First-principles data

Ti₂V₃Fe (space group R-3m) / MACE-MPA-0 (machine-learned potential) (remark: doubtful: it relaxed to a cell whose proportions differ from the given one's by over 8%) / elastic stiffness c44 69.98 GPa / Poisson's ratio from the Hill-averaged bulk and shear moduli 0.335